Task: estimate the r2SCAN result for the (110) surface of Mg3Sn2O7 (Cmc21).
Answer: γ_surf 1.7 J/m²

Task: estimate the r2SCAN result for a (010)-oriented Ga4Sc3 surface (Immm).
Answer: γ_surf 1.3 J/m²

Q: What does r2SCAN give for a (105)-oriented InPr2H2 surface (I4/mmm)?
A: The γ_surf is 1.1 J/m².

Q: What does r2SCAN give for a (001)-oriented InFe3 surface (Pmmn)?
A: The γ_surf is 1.3 J/m².

Q: What does r2SCAN give for a (001)-oriented Fe2HfSi2 surface (Pbcm)?
A: The γ_surf is 1.9 J/m².

Task: estimate the r2SCAN result for a (001)-oriented W7Ti8 surface (P42/mnm).
Answer: γ_surf 2.4 J/m²

Task: estimate the r2SCAN result for a (310)-oriented Ga2MgEr2 surface (P4/mbm).
Answer: γ_surf 1.3 J/m²

Task: estimate the r2SCAN result for a (11-20)-oriented HfRb2Te3O12 surface (R-3m).
Answer: γ_surf 1.1 J/m²